Computed values

Calculations on the band of the wag of H bonded to two Ga (one mode per cell) at the reacting site after the step H2O(g) → OH* + H* (at an adatom and the nearest rest atom (bare Ga and bare Ga)) on clean GaN(0001)-2×2 with Ga adatoms (1.0 nm² cell) with PBEsol (remark: the product may have lower forms) yield a wave number (harmonic) of 560 1/cm.
With r2SCAN+rVV10, we obtain for the band of the scissor of NH2 bonded to Si (3 modes per cell) at the reacting site after the step N-H* + SiMe3(NMe2) → N-SiMe2(NMe2)* + CH4 on β-phase Si₃N₄ (0001) surface with areal densities of 6.0 NH₂/nm² and 6.0 NH/nm² (1.5 nm² cell) (remark: such values missed their lab check in r2SCAN+rVV10; the product may have lower forms) a harmonic band position averaged over modes with intensities as weights of 1528 1/cm and a harmonic frequency of the deuterated isotopologue (D replacing H) of 1140 1/cm.
Calculations on the band of the antisymmetric Ga-O stretch of OH bonded to two Ga (mixed with the skeletal bend at OH bonded to two Ga; Ga-O stretch of OH bonded to Ga; 8 modes per cell) on hydroxylated β-Ga2O3(010), with 5.8 terminal OH and 5.8 bridging OH per nm² (1.4 nm² cell) with rev-vdW-DF2 (remark: such values missed their lab check in r2SCAN+rVV10; less sure, as it couples to atoms that were held) yield a harmonic band position averaged over modes with intensities as weights of 568 1/cm.
Calculations on the band of the bend of OH bonded to Si (mixed with the motion of the slab's own bonds; antisymmetric Si-O stretch of OH bonded to Si; the 2nd highest in wavenumber of 4 such; 2 modes per cell) on amorphous SiO₂ slab bearing 4.1 OH per square nanometer of surface (1.5 nm² cell) with HSE06-D3(BJ) (remark: such values missed their lab check in r2SCAN+rVV10; one small patch, and a learned potential made the glass) yield a harmonic band position averaged over modes with intensities as weights of 1055 1/cm.
Calculations on P on C's site next to interstitial C in 4H-SiC in P63mc (4H polytype, charge +1, C1 symmetry, local vibrational mode: the 2nd highest of 2) with r2SCAN (remark: may lie within the host's longitudinal optical band) yield a wave number within the harmonic approximation of 966 1/cm.
With r2SCAN, we obtain for Ga on In's site next to interstitial H in bixbyite In2O3 in Ia-3 (charge +1, C1 symmetry, local vibrational mode: the highest of 4, mainly a stretch of O-H) (remark: rough, as the stretch pulls hard on its neighbours) a wave number within the harmonic approximation of 3375 1/cm, a harmonic wavenumber with deuterium substituted for the hydrogen atom of the defect of 2456 1/cm and a harmonic frequency ω with an O atom 0.98 Å away from the defect's H labeled as ¹⁸O instead of ¹⁶O of 3364 1/cm.
Calculations on a substitutional W impurity at the Hf site paired with a substitutional C impurity at the O site (WHf–CO) in monoclinic HfO₂ in P2₁/c, #14 (charge 0, at a 3-fold site of O, C1 symmetry, local vibrational mode: the only one, mainly a stretch of W-C) with r2SCAN (remark: its lab check passed, but had no case like this) yield a wave number within the harmonic approximation of 1120 1/cm and a harmonic frequency with ¹³C substituted for ¹²C at the defect C atom of 1079 1/cm.
Calculations on the band of the O-H stretch of OH bonded to Si (2 modes per cell) at the reacting site before the step O-H* + MoO2Cl2 → O-MoO2Cl* + HCl on Si(100)-(2×1), with one OH and one H on each dimer, and every OH on the same side of the row (1.2 nm² cell) with r2SCAN+rVV10 yield a harmonic band position averaged over modes with intensities as weights of 3785 1/cm, an anharmonicity-corrected wavenumber (Morse model) of 3596 1/cm and a harmonic frequency of the deuterated isotopologue (D replacing H) of 2756 1/cm.
Calculations on C on O's site next to interstitial H in HfZrO4 in Pc (polar orthorhombic phase, Hf and Zr in alternate (001) planes, charge +1, at a 3-fold site of O, C1 symmetry, local vibrational mode: the 2nd highest of 4, a bend or wag of H across its bond to C) with HSE06 at r2SCAN's lattice (remark: the structure may be metastable in r2SCAN) yield a wave number within the harmonic approximation of 1262 1/cm.
Calculations on gaseous HfHF⁻ (doublet, anion of: fluorohydridohafnium) with ωB97X-D3(BJ) yield a harmonic frequency ω_1 (of 3 modes, lowest first) of 215 1/cm, a harmonic frequency ω_2 (of 3 modes, lowest first) of 556 1/cm and a harmonic frequency ω_3 (of 3 modes, lowest first) of 1384 1/cm.
With r2SCAN, we obtain for B at an interstitial site (Bᵢ) in zinc blende Si₀.₅Ge₀.₅ (an ordered alloy, charge +1, C3v symmetry, local vibrational mode: the 3rd highest of 3 found about its light atoms, mostly of atoms other than the defect's B, 2-fold degenerate, in a phonon gap) (remark: its lab check passed, but had no case like this; the structure may be metastable in r2SCAN; further local modes may be missing) a wave number within the harmonic approximation of 264 1/cm, a harmonic wavenumber for a supercell of 64 lattice sites with single-k-point sampling of 263 1/cm and a harmonic vibrational frequency with the defect's ¹¹B replaced by ¹⁰B of 264 1/cm.
With ωB97X-D3(BJ), we obtain for gaseous ScF2⁻ (singlet, anion of: scandium difluoride) a harmonic frequency ω_1 (of 3 modes, lowest first) of 132 1/cm, a harmonic frequency ω_2 (of 3 modes, lowest first) of 558 1/cm and a harmonic frequency ω_3 (of 3 modes, lowest first) of 618 1/cm.
Calculations on gaseous ReO2F (name: fluorodioxorhenium) with ωB97X-D3(BJ) yield a harmonic frequency ω_1 (of 6 modes, lowest first) of 136 1/cm, a harmonic frequency ω_2 (of 6 modes, lowest first) of 209 1/cm, a harmonic frequency ω_3 (of 6 modes, lowest first) of 344 1/cm, a harmonic frequency ω_4 (of 6 modes, lowest first) of 723 1/cm, a harmonic frequency ω_5 (of 6 modes, lowest first) of 1058 1/cm and a harmonic frequency ω_6 (of 6 modes, lowest first) of 1125 1/cm.
Calculations on gaseous Pd(OH) (name: hydroxopalladium) with ωB97X-D3(BJ) yield a harmonic frequency ω_1 (of 3 modes, lowest first) of 553 1/cm, a harmonic frequency ω_2 (of 3 modes, lowest first) of 802 1/cm and a harmonic frequency ω_3 (of 3 modes, lowest first) of 3860 1/cm.
With rev-vdW-DF2, we obtain for the band of the skeletal bend at C bonded to two C and N (mixed with the skeletal bend at CH bonded to two C and Ru; the highest in wavenumber of 3 such; one mode per cell) at the reacting site after the step aniline → NHPh* + H* (aniline dissociates at a bond to H) on bare Ru(0001) (1.0 nm² cell) (remark: such values missed their lab check in r2SCAN+rVV10; the product may have lower forms) a wave number (harmonic) of 648 1/cm.
With ωB97X-D3(BJ), we obtain for gaseous ClO2⁺ (singlet, cation of: chlorine dioxide) a harmonic frequency ω_1 (of 3 modes, lowest first) of 550 1/cm, a harmonic frequency ω_2 (of 3 modes, lowest first) of 1219 1/cm and a harmonic frequency ω_3 (of 3 modes, lowest first) of 1483 1/cm.
Calculations on the band of the Mo-O stretch of O bonded to Mo (mixed with the bend of NH bonded to Al and Mo; the higher in wavenumber of 2 such; one mode per cell) at the reacting site after the step N-H* + MoO2Cl2 → N-MoO2Cl* + HCl on AlN(10-10), with one NH2 on each top Al and one H on each top N (0.9 nm² cell) with rev-vdW-DF2 (remark: the product may have lower forms) yield a wave number (harmonic) of 960 1/cm.
Calculations on gaseous HCOCl⁻ (doublet, in loosely held pieces, anion of: formyl chloride) with ωB97X-D3(BJ) yield a harmonic frequency ω_1 (of 6 modes, lowest first) of 121 1/cm, a harmonic frequency ω_2 (of 6 modes, lowest first) of 233 1/cm, a harmonic frequency ω_3 (of 6 modes, lowest first) of 446 1/cm, a harmonic frequency ω_4 (of 6 modes, lowest first) of 1174 1/cm, a harmonic frequency ω_5 (of 6 modes, lowest first) of 1884 1/cm and a harmonic frequency ω_6 (of 6 modes, lowest first) of 2428 1/cm.
Calculations on H at an interstitial site paired with a substitutional F impurity at the O site (Hᵢ–F(O)) in ZrSiO₄ in I4₁/amd, #141 (charge -1, C1 symmetry, local vibrational mode: the highest of 4, mainly a stretch of Si-H) with r2SCAN (remark: a nearby empty level may soften the modes too much) yield a wave number within the harmonic approximation of 2279 1/cm, a harmonic wavenumber with deuterium substituted for the hydrogen atom of the defect of 1638 1/cm and a harmonic frequency with one ²⁸Si atom 1.46 Å from the defect's H replaced by ³⁰Si of 2277 1/cm.
With PBEsol, we obtain for the band of the P-H stretch of PH bonded to Ga, In and P (one mode per cell) at the reacting site before the step PH3(g) + H* → PH2* + H2(g) (at a surface P atom; with one H on each dimer) on H-covered In0.5Ga0.5P(001)-2×2 (1.3 nm² cell) a wave number (harmonic) of 2325 1/cm.
With ωB97X-D3(BJ), we obtain for gaseous GaBr2I⁻ (doublet, anion of: dibromoiodogallium) a harmonic frequency ω_1 (of 6 modes, lowest first) of 58 1/cm, a harmonic frequency ω_2 (of 6 modes, lowest first) of 65 1/cm, a harmonic frequency ω_3 (of 6 modes, lowest first) of 91 1/cm, a harmonic frequency ω_4 (of 6 modes, lowest first) of 200 1/cm, a harmonic frequency ω_5 (of 6 modes, lowest first) of 244 1/cm and a harmonic frequency ω_6 (of 6 modes, lowest first) of 256 1/cm.
Calculations on gaseous C2H⁻ (singlet, anion of: ethynyl radical) with ωB97X-D3(BJ) yield a harmonic frequency ω_1 (of 4 modes, lowest first) of 575 1/cm, a harmonic frequency ω_2 (of 4 modes, lowest first) of 575 1/cm, a harmonic frequency ω_3 (of 4 modes, lowest first) of 1934 1/cm and a harmonic frequency ω_4 (of 4 modes, lowest first) of 3394 1/cm.
With rev-vdW-DF2, we obtain for the band of the bend of OH bonded to two Zr (the highest in wavenumber of 4 such; one mode per cell) at the reacting site after the step O-H* + MoO2Cl2 → O-MoO2Cl* + HCl on hydroxylated m-ZrO₂(1̄11) with 4.5 bridging OH/nm² (1.3 nm² cell) (remark: such values missed their lab check in r2SCAN+rVV10; the product may have lower forms) a wave number (harmonic) of 841 1/cm.
Calculations on gaseous NbBr3⁻ (quartet, anion of: niobium tribromide) with ωB97X-D3(BJ) yield a harmonic frequency ω_1 (of 6 modes, lowest first) of 23 1/cm, a harmonic frequency ω_2 (of 6 modes, lowest first) of 50 1/cm, a harmonic frequency ω_3 (of 6 modes, lowest first) of 50 1/cm, a harmonic frequency ω_4 (of 6 modes, lowest first) of 192 1/cm, a harmonic frequency ω_5 (of 6 modes, lowest first) of 276 1/cm and a harmonic frequency ω_6 (of 6 modes, lowest first) of 276 1/cm.